Simulation summary

compound, symmetry, case, theory, remark, result
ordered Hf0.5Zr0.5O2, Pc, "complex formed by the O vacancy and a Ga-on-Hf substitution, polar orthorhombic phase, Hf and Zr in alternate (001) planes, charge -1, on the O site with 2 Hf at 2.04 to 2.14 Å and 1 Zr at 2.17 Å, atom: Hf with 6 O at 2.01 to 2.24 Å, 2.2 Å from the defect", PBEsol ΔSCF on r2SCAN geometries, "such values missed their lab check, which had only other elements; the frozen core may make Hf's shifts 10 to 20% too large", core-level Hf 4f binding-energy shift (relative to the perfect crystal) -0.16 eV
monoclinic HfO2, -, "C-on-O substitution, O site, CN = 3 (Hf), d_avg = 2.08 Å, M = 0 μB (q = +2), 1 μB (q = +1), metastable at q = +2", HSE06, one charge is never the lowest (negative U); the spin is unsure, transition level above valence band (+2/+1) 2.76 eV; transition level below conduction band (+2/+1) 2.96 eV
non-crystalline Al2O3 with 7.2 surface OH groups per square nanometer, -, "reaction [C6H6N]* + Mo(PhEt)2 → [C6H6N]Mo(PhEt)* + PhEt (Mo(PhEt)2 = bis(ethylbenzene)molybdenum) at a full inhibitor layer of aniline (bound by aniline + OH* → C6H6N* + H2O; 4.5 per nm²), lateral cell area 1.11 nm², under 10 Pa of gas", transition-state theory on r2SCAN+rVV10, "not checked against measurements; from a constrained structure, not a true saddle; one patch of a glass that a learned potential made; the slab has a lower form; with estimated vibrations", log10 of the reverse rate constant in s⁻¹ (250 °C) -7.5; log10 of the reaction probability per collision (250 °C) -41.4
gas-phase reaction ZrCpCl3 → ZrCpCl2 + Cl, -, -, a collision-limit estimate on PBE0-D3(BJ), not checked against measurements, log10 of an upper bound on the high-pressure rate constant in s⁻¹ (200 °C) -32.2; log10 of an upper bound on the high-pressure rate constant in s⁻¹ (300 °C) -23.5; log10 of an upper bound on the high-pressure rate constant in s⁻¹ (400 °C) -17.4
β-Si3N4, P63/m, "P on Si's site next to interstitial H, net spin 1 μB at charge -1 and 0 μB at charge -2", HSE06 + one-dimensional multiphonon theory, "it has rearranged away from the named sites; one charge is never the lowest (negative U); such values missed their lab check badly, and real capture can be far faster", direct multiphonon capture cross-section at 300 K (electron capture at charge -1) 1.9e-18 cm²; direct multiphonon capture cross-section at 150 K (electron capture at charge -1) 2.5e-19 cm²; direct multiphonon capture cross-section at 450 K (electron capture at charge -1) 5.3e-18 cm²; direct multiphonon capture coefficient at 300 K (electron capture at charge -1) 2.7e-11 cm³/s; activation energy of the capture cross-section near 300 K (electron capture at charge -1) 0.07 eV
Langmuir–Hinshelwood reaction H2(a) + Cl(a) → HCl(a) + H(a) on the Si-terminated (011) face of IrSi (Miller indices for b < a < c), -, -, r2SCAN+rVV10//rev-vdW-DF2, the same calculation in rev-vdW-DF2 missed its lab check, activation barrier from the separately adsorbed reactants 0.92 eV
elementary step cyclo[C(CH2)CHCHCHCH]* + O* -> cyclo[C(CH)CHCHCHCH]* + OH* on the Ir(111) surface, -, -, r2SCAN+rVV10//rev-vdW-DF2, not checked against measurements, reaction energy (each species adsorbed separately) 0.83 eV
fcc-Au(111)/hcp-Ru(0001) heterointerface, -, "stack given from the bottom upwards, 13:16 matched surface cells, coherency strain up to 1.4%, azimuthal misorientation 14° between successive crystals' close-packed rows", PBEsol + Landauer transport, the same calculation in r2SCAN missed its lab check; an idealized interface, specific resistance 1.36 fΩ m²; mean electron reflection probability (incident from the lower Au) 47.6 %; mean electron reflection probability (incident from the upper Ru) 73.8 %; Landauer conductance per area 0.4455 ×10¹⁵ S/m²
CHCHCHC(CH)CHC adsorbed on Ru(0001) already carrying 3.9 O adatoms per square nanometre, -, surface cell area 1.02 nm², optB88-vdW//rev-vdW-DF2, "the same calculation in rev-vdW-DF2 missed its lab check on clean surfaces; the layer rearranges into a higher form than its reference, and a lower one may exist", formation energy (against CH4(g) and H2(g)) 7.14 eV; change in adsorption energy from the clean surface (positive if weaker) 0.93 eV
W(110) + 3.5 F nm⁻² (terrace), -, "etch step *WF4 + *F → WF5(g) (the W is an adatom, and takes F from the terrace), 1.13 nm² surface cell", transition-state theory on RPBE//r2SCAN+rVV10, not checked against measurements; the products lie above the transition state; the reference surface isn't in its lowest form; the surface rearranged as it relaxed, log10 of the rate constant of crossing the barrier in s⁻¹ (25 °C) -2.6; log10 of the rate constant of crossing the barrier in s⁻¹ (250 °C) 3.5; log10 of the rate constant of crossing the barrier in s⁻¹ (600 °C) 6.8
alpha-quartz SiO2, P3_221, "complex formed by a P-on-Si substitution and a N-on-O substitution, charge +1, spin 1/2, about C1 symmetry, nucleus: Si with 3 O at 1.60 Å and 1 N at 1.75 Å, 1.75 Å from the atom with the most spin", DD-PBE0 on HSE06 geometries, -, net spin on the atom (in its Voronoi cell) 0.000 electrons
layered h-AlN (constrained flat) doped with 8.33 cat.% Zn and with O on 8.33% of the anion sites, -, "no applied stress, one SQS realization with cell contents Al44Zn4N44O4", HSE06 on r2SCAN+rVV10 geometries, not checked against measurements, highest filled level relative to the wurtzite phase's (aligned at the anions) 0.87 eV; lowest empty level relative to the wurtzite phase's (aligned at the anions) 0.34 eV
gaseous POI, -, name: iodooxophosphorus, CCSD(T)//ωB97X-D3(BJ), not checked against measurements, vertical ionization energy 10.01 eV; adiabatic ionization energy 9.64 eV; vertical electron affinity 1.36 eV; adiabatic electron affinity 1.71 eV; anion vertical detachment energy 1.86 eV
MoCl5 on clean Si(100)-p(2×2) with buckled dimers, -, "coverage 0.85 per nm², reacted: split into MoCl3 (on Si) and 2 × Cl (on Si), 2 Mo-Cl bonds opened", RPBE-D3//r2SCAN+rVV10, the same calculation in r2SCAN+rVV10 missed its lab check; other products may be lower, reactive adsorption energy from the gas (negative if exothermic) -4.76 eV
amorphous 1:4:1 indium-gallium-zinc oxide, -, "Ga atom (bonded to 4 O; 3.37 Å from the defect) at interstitial H (charge +1; as a hydroxyl; nearest metals Ga at 2.5 Å, In at 2.7 Å, Ga at 2.8 Å, In at 3.1 Å and Ga at 3.2 Å)", r2SCAN, such values missed their lab check; a learned potential made the glass, quadrupole coupling C_Q of ⁷¹Ga 11.8 MHz; field-gradient asymmetry η 0.88
gas-phase ion-pair formation e⁻ + IrCp(CO)(OH2) → IrCp(CO)⁻ + H2O⁺ + e⁻, -, -, PBE0-D3(BJ)//ωB97X-D3(BJ), not checked against measurements, thermochemical threshold energy at 0 K 11.64 eV
Cl on O's site in a stack of amorphous Al2O3 between Mo(110) electrodes, -, "1.8 Å from the terminating plane of the electrode at interface 1, local bonding 1 Al + 3 Mo, density per area 8.9×10¹³ cm⁻²", LAK, one site in one model; includes another atom's leaving its site, number of Bader electrons that the electrode gains from the defect 0.21; Bader charge of the Cl atom -0.71 e
monoclinic ZrO2, -, "Y-on-Zr substitution, charge -1, atom: O with 2 Zr at 2.00 to 2.10 Å and 1 Y at 2.18 Å, 2.2 Å from the defect", r2SCAN ΔSCF, such values missed their lab check, core-level O 1s binding-energy shift (relative to the same site in the perfect crystal) -0.47 eV; core-level O 1s binding-energy shift (relative to the mean over O's sites in the perfect crystal) -0.69 eV; initial-state part of the O 1s shift (relative to the same site in the perfect crystal) -0.54 eV; final-state (screening) part of the O 1s shift (relative to the same site in the perfect crystal) 0.07 eV
amorphous GaZnO_x (Ga/Zn = 2/1), -, "Ga atom (neighbours O at 1.83, 1.85 and 1.89 Å; H at 1.57 Å; nearest metal Ga at 3.00 Å; 1.57 Å from the defect) at an O vacancy holding one H (charge +1; as H on metal; the missing O was bonded to 2 Ga and 2 Zn; nearest metals Ga at 1.8 Å, Zn at 2.1 Å, Ga at 2.4 Å, Zn at 2.6 Å and Ga at 3.4 Å)", HSE06 ΔSCF on r2SCAN geometries, "not checked against measurements; a learned potential made the glass; without the cell's charged background, about 0.2 eV higher per unit of positive charge", core-level Ga 2p binding-energy shift (relative to its element's mean in the defect-free film) -0.11 eV
Al-doped anatase TiO2 with 2 Al substituting for Ti and 1 oxygen vacancy per 12 formula units, -, "SQS, no configurational averaging, zero stress, space group: P1", r2SCAN+rVV10, not checked against measurements, shortest lattice constant 3.709 Å; middle lattice constant 3.825 Å; longest lattice constant 9.592 Å; volume per formula unit 34.01 Å³; largest displacement from an ideal site 1.03 Å
N_O in amorphous In-Ga oxide (In:Ga = 1:2), -, "O site, originally CN = 4 with r(O–Ga) = 1.89, 2.10 Å and r(O–In) = 2.21, 2.24 Å, E_C − E_F = 0, w.r.t. ½N2 and ½O2", DD-PBE0, "a learned potential made the glass; not checked against measurements, and a related check on crystals missed; a single hole may be bound too weakly; one site in one model", formation energy (charge 0) 4.57 eV
atomic H on the Si-terminated C54-TiSi2(111) surface, -, "axes a < b < c, 1.5 H atoms/nm², most stable site", rev-vdW-DF2, the clean surface is partly reconstructed, largest displacement of a host atom 0.08 Å; strain energy of the host lattice 0.04 eV
reaction (Cp)* → CHCHCHCHCH* on Ni/Si-terminated NiSi(010) (axes b < a < c), -, -, optB88-vdW//rev-vdW-DF2, "the same calculation in rev-vdW-DF2 missed its lab check; the barrier may be too low, as DFT didn't follow the whole path", activation barrier from the adsorbed reactant 1.26 eV
tetragonal P42/nmc HfO2 co-doped with La on 3.12% of cation sites and F on 1.56% of anion sites, -, "no applied stress, one SQS realization with cell contents Hf31LaO63F", r2SCAN, "not checked against measurements; the tetragonal cell is distorted, and is tetragonal only on average", mean optical permittivity 4.65